- Hf8C4N3 (#12), Ti_Hf (next to 4 C and 1 N), 1-in-16 replacement: DFT (PBEsol) ΔE_sub 0.19 eV
- Ba2AuCu (Amm2), (010) surface, 11.3 Å film: r2SCAN meta-GGA electron work function 2.77 eV